At the HSE12s level, In2Te5 (I4/m) shows a calculated VBM–CBM gap of 1.70 eV.
At the PBEsol level, CrMo2Os6Si3 (Immm) (on the lattice of CrMo2Fe6Si3) shows a calculated VBM–CBM gap of 0.00 eV.
According to PBEsol, Sn2CGe (P-4m2) (remark: without LO-TO splitting) has a maximum zone-center phonon frequency (no LO-TO splitting) of 492 cm-1.
According to optB88-vdW, W3MoSe8 (P-6m2) ((0001) in-plane biaxial strain of +2.4%, no out-of-plane cell relaxation) has a calculated direct band gap of 1.006 eV.
At the PET-OMat-S (machine-learned potential) level, Rh3Co (Pm-3m) (remark: without LO-TO splitting) shows a maximum zone-center phonon frequency (no LO-TO splitting) of 210 cm-1.
According to HSE06, KNaCu2Se2 (P-3m1) (-1% (0001) biaxial strain) has a lattice strain perpendicular to the (0001) planes of 0.704 %.
According to PBEsol, Fr4AgBr3 (Cmmm) has a CBM effective mass of 0.48 mₑ.
At the MACE-MPA-0 (machine-learned potential) level, K3RbSnGeAs4 (P1) shows a transverse elastic wave velocity in the polycrystal of 1.276 km s⁻¹ and a Θ_D (elastic) of 132.6 K.